Calculated properties

r²SCAN + spin-orbit coupling predicts that YMn4Fe8 (I4/mmm) has an orbital moment per Mn atom (M ∥ c) of 0.012 μB and an orbital moment μL of Mn for spins parallel to the a axis of 0.007 μB. r²SCAN + spin-orbit coupling gives Fe2RhPd (P4/mmm) an orbital moment per Fe atom (M ∥ c) of 0.059 μB, an orbital moment per Rh atom (M ∥ c) of 0.067 μB, an orbital moment per Pd atom (M ∥ c) of 0.038 μB, an orbital moment μL of Fe for spins parallel to the a axis of 0.064 μB, an orbital moment μL of Rh for spins parallel to the a axis of 0.063 μB and an orbital moment μL of Pd for spins parallel to the a axis of 0.037 μB. r²SCAN + spin-orbit coupling predicts that MoPt2-type CrNi2 (Immm) has an orbital moment μL of Cr for spins parallel to the a axis of 0.009 μB and a Cr orbital moment for magnetization along the b axis of -0.001 μB. r²SCAN + spin-orbit coupling gives GdNbO4 (I41/a) an orbital moment per Gd atom (M ∥ c) of 0.015 μB and an orbital moment μL of Gd for spins parallel to the a axis of 0.014 μB. r²SCAN + spin-orbit coupling gives Fe2CoRuP2 (Pmc21) an orbital moment μL of Co for spins parallel to the a axis of 0.013 μB, an orbital moment μL of Ru for spins parallel to the a axis of 0.004 μB, an orbital moment per Co atom (M ∥ c) of 0.013 μB and an orbital moment per Ru atom (M ∥ c) of 0.013 μB. r²SCAN + spin-orbit coupling gives VOF (vanadium(III) oxyfluoride) (P2_1/c) an orbital moment of V with magnetisation in the [−0.07 0 1] direction of -0.028 μB. r²SCAN + spin-orbit coupling gives Mn2CoZnN (P4/mmm) an orbital moment per Mn atom (M ∥ c) of 0.010 μB, an orbital moment μL of Mn for spins parallel to the a axis of 0.012 μB and an orbital moment μL of Co for spins parallel to the a axis of 0.047 μB. r²SCAN + spin-orbit coupling predicts that HfNiRhPt (Pmmm) has an orbital moment per Ni atom (M ∥ c) of 0.010 μB and an orbital moment per Rh atom (M ∥ c) of 0.015 μB. r²SCAN + spin-orbit coupling gives Mn2PtTe6 (P-31m) an orbital moment per Pt atom (M ∥ c) of 0.002 μB, an orbital moment per Te atom (M ∥ c) of 0.026 μB, a Pt orbital moment for magnetization along [1 −1 0] of -0.009 μB and a Te orbital moment for magnetization along [1 −1 0] of 0.022 μB. r²SCAN + spin-orbit coupling predicts that NbFePt3 (C2/c) has a Fe orbital moment for magnetization along the b axis of 0.057 μB, an orbital moment of Nb with magnetisation in the [0.54 0 1] direction of -0.026 μB and an orbital moment of Fe with magnetisation in the [0.54 0 1] direction of 0.054 μB. r²SCAN + spin-orbit coupling predicts that CuNi6S8 (R-3) has an orbital moment μL of Ni for spins parallel to the a axis of 0.018 μB. r²SCAN + spin-orbit coupling gives CaCrRhP2 (I-4m2) an orbital moment of Cr with magnetisation in the [1 0 0.37] direction of 0.000 μB and an orbital moment of Cr with magnetisation in the [1 0 −0.45] direction of -0.003 μB. r²SCAN + spin-orbit coupling predicts that V4Cr3Fe (P4/mmm) has an orbital moment per Fe atom (M ∥ c) of 0.039 μB and an orbital moment μL of Fe for spins parallel to the a axis of 0.038 μB. r²SCAN + spin-orbit coupling gives SrFeTeO6 (C2) a Fe orbital moment for magnetization along [4 0 −3] of 0.001 μB and an orbital moment of Fe with magnetisation in the [0.82 0 1] direction of 0.015 μB. r²SCAN + spin-orbit coupling predicts that NbCoNi2 (Amm2) has a Co orbital moment for magnetization along the b axis of 0.039 μB and an orbital moment μL of Co for spins parallel to the a axis of 0.039 μB. r²SCAN + spin-orbit coupling gives MnFe2SnC (C2/m) a Mn orbital moment for magnetization along the b axis of 0.023 μB, an orbital moment of Mn with magnetisation in the [1 0 0.23] direction of 0.017 μB and an orbital moment of Fe with magnetisation in the [1 0 0.23] direction of 0.061 μB.